DFT results

Calculations on rhombohedral Y2NO (space group R-3m) with PBEsol yield a bulk modulus of 167 GPa.

Calculations on tetragonal ZnLi2Sc3 (space group P4/mmm) with HSE06 yield a bulk modulus of 46 GPa.

Calculations on rhombohedral ordered Pd3Te0.5Se1.5 (space group R3) with PET-OMat-S (machine-learned potential) yield a bulk modulus of 86 GPa.

With PBEsol, we obtain for tetragonal InIr2Ti (space group I4/mmm) a bulk modulus of 233 GPa.

With PBEsol, we obtain for Ta2GeC (space group P63/mmc) a bulk modulus of 226 GPa.

Calculations on V2RuNiSn2 (space group I-42d) with MACE-MPA-0 (machine-learned potential) yield a bulk modulus of 139 GPa.

Calculations on orthorhombic NbAu3Se2Te2 (space group Cmm2) with PET-OMAD-S (machine-learned potential) yield a bulk modulus of 32 GPa.

Calculations on tetragonal MgBa2S2Br2 (space group I4/mmm) with BLYP+D3(BJ) yield a bulk modulus of 41 GPa.

With PBEsol, we obtain for cubic ScLa3S (space group Pm-3m) a bulk modulus of 51 GPa.

With MACE-MPA-0 (machine-learned potential), we obtain for rhombohedral Li4CaP2 (space group R-3m) a bulk modulus of 47 GPa.

Calculations on orthorhombic WVN2 (space group Pmm2) with PBEsol yield a bulk modulus of 380 GPa.

Calculations on tetragonal InHg2AuTe4 (space group I-42m) with r2SCAN yield a bulk modulus of 44 GPa.

With PET-MAD-S 1.6 (machine-learned potential), we obtain for monoclinic Sn5PbTe6 (space group C2/m) a bulk modulus of 38 GPa.

With PBEsol, we obtain for rhombohedral ZnRh3Y2 (space group R-3m) a bulk modulus of 146 GPa.

With r2SCAN, we obtain for monoclinic GaLaSe2 (space group P21) a bulk modulus of 54 GPa.

Calculations on tetragonal Al5Pt4Ni (space group P4/mmm) with PBEsol yield a bulk modulus of 194 GPa.

With PBEsol, we obtain for HfZrVN3 (space group P-6m2) a bulk modulus of 280 GPa.

Calculations on tetragonal AlCuTa2 (space group I4/mmm) with PBEsol yield a bulk modulus of 179 GPa.

With PET-OMAD-S (machine-learned potential), we obtain for tetragonal MgSr2BN3 (space group P4/mmm) a bulk modulus of 80 GPa.

Calculations on tetragonal ZnSr2Ba2 (space group P4/mmm) with PBEsol yield a bulk modulus of 15 GPa.

Calculations on monoclinic InAlAg2MgSr (space group C2/m) with PBEsol yield a bulk modulus of 53 GPa.

Calculations on tetragonal Pt3MoMg2 (space group P4/mmm) with PBEsol yield a bulk modulus of 174 GPa.

Calculations on tetragonal TiGd3O (space group P-4m2) with r2SCAN (remark: doubtful) yield a bulk modulus of 71 GPa.

With PET-OMat-S (machine-learned potential), we obtain for Zr4GeSi (space group I422) a bulk modulus of 122 GPa.

Calculations on cubic AlCuPtTa (space group F-43m) with r2SCAN yield a bulk modulus of 204 GPa.

With HSE06, we obtain for TiCuGa2 (space group P4/mmm) a bulk modulus of 125 GPa.

With PBEsol, we obtain for orthorhombic GaPd2Mg2 (space group Immm) a bulk modulus of 93 GPa.

With PBEsol, we obtain for V2Cu2C (space group R-3m) a bulk modulus of 178 GPa.

Calculations on orthorhombic Al4Fe3MnY2C2 (space group Fmmm) with PET-OMat-S (machine-learned potential) yield a bulk modulus of 146 GPa.

Calculations on hexagonal Al3Ir2Lu (space group P6/mmm) with MACE-MPA-0 (machine-learned potential) yield a bulk modulus of 137 GPa.

With SevenNet-0 (machine-learned potential), we obtain for rhombohedral Zr3Te2Se (space group R32) a bulk modulus of 96 GPa.

With SG4, we obtain for cubic Sr3SbBr3 (space group Pm-3m) a bulk modulus of 28 GPa.